First-principles data

We ran HSE on V_O with NH added, near the amorphous HfO2/amorphous In3GaZn2O8 interface (0.5 Å into the amorphous In3GaZn2O8 from interface 1) (remark: one site in one model; shallow levels aren't counted; the passivant doesn't stay bonded at the defect; includes a wider rearrangement of the stack) and found that its q(EF = E_VBM), a-In3GaZn2O8 is 4 e and its charge state of lowest formation energy at the conduction band minimum of amorphous In3GaZn2O8 is 0.00 e.
We ran GGA-PBEsol on AlN, layered hexagonal, buckling suppressed by constraint, Sc dopant on 16.7% of cation sites (clamped to the wurtzite phase's (0001) plane at +3% biaxial strain, one quasi-random Al40Sc8N48 cell) (remark: not checked against measurements) and found that its energy referenced to the wurtzite film is 101.2 meV per formula unit.
We ran harmonic transition-state theory on optB88-vdW//rev-vdW-DF2 on the PO(a) → O(a) + P(a) dissociation step on the Al/Rh-terminated RhAl(110) facet (remark: the same calculation in rev-vdW-DF2 missed its lab check on barriers) and found that its log10(k1/s⁻¹), forward step, T = 200 °C is 7.1, its log10(k1/s⁻¹), forward step, T = 300 °C is 8.1, its log10(k1/s⁻¹), forward step, T = 400 °C is 8.9 and its log10(k_rev/s⁻¹) at 300 °C, per site at unit coverages is 7.2.
We ran B3LYP-D4/C-PCM with no outer waters on [Al(HO2)(H2O)5]2+ in water (octahedral, singlet, ligand bound by 1 O, protonated at O; ligand, in any protonation state: peroxide) and found that its r(O–H) for the most positive H is 0.973 Å, its ZPE correction is 380.3 kJ/mol and its number of atoms directly bonded to the aluminum atom is 6.
When a free-standing (101) film of 5 cation layers cut from anatase (I41/amd) TiO2 (bare) is calculated with r2SCAN+rVV10 (remark: not checked against measurements; the k-mesh can miss a band edge), the mean IE of the two faces is 7.71 eV, the electron affinity averaged over both surfaces is 5.05 eV and the calculated Eg (counting any surface states) is 2.65 eV.
When star-C4 adsorbed on Ir(211) (star-C4: three bare carbon atoms around a fourth) is calculated with r2SCAN+rVV10//rev-vdW-DF2 (remark: the same calculation in rev-vdW-DF2 missed its lab check; the surface itself rearranges), the E_f (vs. CH4(g), H2(g)) is 7.17 eV.
We ran DD-RSH-CAM on As_S in zinc-blende CdS [F-43m] (remark: an unsure finite-size correction; this method missed its lab check) and found that its (+5/+3) defect level above the top of the valence band is 0.43 eV and its (+5/+3) defect level below the bottom of the conduction band is 2.25 eV.
We ran PBEsol on r2SCAN+rVV10 geometries on a shorted capacitor of wurtzite Al0.67Sc0.33N (0001) between Pt(111) electrodes (8 cation planes thick, ordered alloy with zigzag chains of the rarer cation, fcc Pt strained to fit the film, abrupt single-domain model, with 1/3 H added for each outermost cation at its top interface, polarized away from the top interface) (remark: not checked against measurements) and found that its top-interface CBO shift from the stoichiometric-interface value is 0.16 eV.
We ran r²SCAN on Al at the Σ5 (310)[001] symmetric tilt grain boundary in fcc Rh (substituting for Rh, 4.38 solute atoms per nm²) and found that its closest Al-Rh approach is 2.39 Å, its QTAIM (Bader) atomic charge of the Al solute is 2.10 e and its GB expansion along the plane normal, referenced to the clean GB is -0.08 Å.
When the reaction Ru(EtCp)* → Ru(cyclo[C(CHCH3)CHCHCHCH])* + H* on Ru(10-11) is calculated with harmonic transition-state theory on rev-vdW-DF2 (remark: this method missed its lab check on barriers), the log10(k1/s⁻¹), forward step, T = 200 °C is 7.8, the log10(k1/s⁻¹), forward step, T = 300 °C is 8.7, the log10(k1/s⁻¹), forward step, T = 400 °C is 9.3 and the log10(k_rev/s⁻¹) at 300 °C, per site at unit coverages is 3.8.
When the etch step (*NH)2(*O)SiF + HF(g) + HF(g) → (*NH)(*O)SiF2···*NH2 + HF(g) (HF adding across the Si-N back bond, with a second HF as the proton's relay; NH in place of two of the site's O neighbours) on α-cristobalite SiO2(101) with 4.9 single silanols per nm² (1.63 nm² cell) is calculated with r2SCAN+rVV10 (remark: the saddle covers only a later part of the step), the zero-point vibrational energy correction to the barrier from the adsorbed state is 0.07 eV and the ZPVE correction to the saddle-point energy relative to isolated reactants is 0.17 eV.
We ran TASK on the H interstitial at the SiO2/Si0.75Ge0.25(110) interface (Si0.75Ge0.25 strained to Si) (5.2 Å into the amorphous SiO2 from interface 2, bonded to 1 O at charge +1, bonded to 1 Si at charge -1) (remark: one site in one model; its depth differs with its charge; the same calculation in HSE06 missed its lab check) and found that its U_eff (q = 0) is -1.18 eV.